{"formula": "ferrous orthosilicate olivine", "xc": "PBE+U", "spin moment of Fe [μB]": 3.46, "experimental value": "ordered moment 4 μB (fayalite, for Fe, 10 K, M2 site, neutron diffraction)"}